| crystal | space group | theory | remark | mixing energy relative to La2SSe2 and La2OSe2 in the Cmcm structure [meV/atom] |
|---|---|---|---|---|
| La4SOSe4 | Amm2 | PBEsol | doubtful: the cell and its end members may not have kept one structure | -22.53 |